First-principles data

compound & space group & functional & result \\
\hline
Pd8SnSb2 & No. 8 & r2SCAN & field gradient Vzz (Sn) 3.83 ×10²¹ V/m²; field gradient's asymmetry (Sn) 0.86; field gradient Vzz (Sb) -8.03 ×10²¹ V/m²; field gradient's asymmetry (Sb) 0.82; quadrupole coupling size (Sb) 105 MHz; highest NQR line (Sb) 28.7 MHz \\
Sr2Zn2Sb2O & No. 194 & r²SCAN shifted to the HSE06 gap & calculated onset above band gap 0.63 eV; onset of direct absorption at 10 per μm 2.56 eV; direct absorption at 589 nm 3.3 per μm; efficiency of an ideal solar cell 0.5 μm thick by direct absorption 15.5 % \\